scalar-relativistic Hartree-Fock predicts that an isolated pair of neutral F and Te atoms (lowest electronic state found, relative to the separate atoms) (remark: not checked against measurements) has an interaction energy at a separation of 1.8 Å of -1.460 eV.